Calculations on a gain peak (mostly the symmetric C-H stretch of CH3 bonded to N) in the infrared difference spectrum (after less before, reacting groups only, field normal to the surface, 20 cm-1 line width) of the step O-SiMe3* + ZrCp(NMe2)3 → O-Zr(C5H5)(NMe2)2* + SiMe3(NMe2) (earlier: SiMe3(NMe2) binds at O-H and loses NMe2 as HNMe2) on (101) surface of α-cristobalite SiO2 with 4.9 Q³ silanols/nm² (1.6 nm² surface cell) with r2SCAN+rVV10 (remark: such values missed their lab check in r2SCAN+rVV10; the product may have lower forms) yield a harmonic wavenumber of 2951 cm-1.